Crystal; Space group; System; Method; Remark; Result
N (elemental nitrogen); C222₁, #20; P = 1 GPa; rev-vdW-DF2; -; V/N 17.6 Å³ per atom
Y2CAt2; P-3m1; -; rev-vdW-DF2; -; E_form -1.02 eV atom⁻¹
Zr₂FeSi₃; P6₃/mmc, #194; -; PBEsol; without LO-TO splitting; highest Γ-point phonon frequency 436 1/cm
Mg₄Pd₂GaAl; P6̄m2, #187; -; PET-OMat-S (machine-learned potential); -; V/N 18.3 Å³ per atom
ScPS₄ (scandium thiophosphate); P1̄, #2; -1.5% (001) biaxial strain; LDA; -; computed electronic band gap 1.56 eV
Ti₁₅Al₆Bi₂As; Fmmm, #69; -; HSE06; -; E_form -0.37 eV atom⁻¹
PuRu₂Si₂; Fmmm, #69; +3.6% (001) biaxial strain; r2SCAN; not the ground state; "density of states within about 0.4 eV of the Fermi energy 0.725 states/eV per atom; spin polarization near the Fermi level 8.61 %; largest atomic spin magnetic moment 5.023 Bohr magnetons; E_strained − E_unstrained 52.47 meV per atom; half-trace of the in-plane stress tensor (compression negative) 11.07 GPa"
BaZrTiO₅; C2/c, #15; constrained to the BaZrGeO₅ lattice; N12-SX; -; "computed minimum direct energy gap 5.330 eV; median optical transition energy 9.831 eV"